Crystal; Case; Functional; Remark; Bulk modulus [GPa]
glassy TaN; spin-degenerate calculation; r²SCAN; "not checked against measurements; a learned potential made the glass; rough, from one cell"; 250